Computed values

Q: What does PBEsol give for B₄Ce (#127)?
A: The modulus of rigidity (G) is 176 GPa and the Young's modulus E is 404 GPa.

Q: What does PBEsol give for Ti2GeSi3 (Pmmn)?
A: The modulus of rigidity (G) is 106 GPa and the Young's modulus E is 253 GPa.

Task: estimate the r²SCAN+rVV10 result for TlNiS (P21/c).
Answer: modulus of rigidity (G) 16 GPa and Young's modulus E 43 GPa

Task: estimate the r2SCAN result for ordered Mg₁.₅Zn₀.₅Ag₃ (#11).
Answer: modulus of rigidity (G) 24 GPa and Young's modulus E 65 GPa

Q: What does r²SCAN+D4 give for Nb₂SSe₂ (#11)?
A: The modulus of rigidity (G) is 51 GPa and the Young's modulus E is 127 GPa.

Q: What does r²SCAN+rVV10 give for CsMgTl₁₁ (#12)?
A: The modulus of rigidity (G) is 9 GPa and the Young's modulus E is 24 GPa.

Task: estimate the r2SCAN result for LiO₂Sm (#14).
Answer: modulus of rigidity (G) 68 GPa and Young's modulus E 172 GPa

Q: What does r²SCAN+rVV10 give for Bi₂Sr (#12)?
A: The modulus of rigidity (G) is 14 GPa and the Young's modulus E is 37 GPa.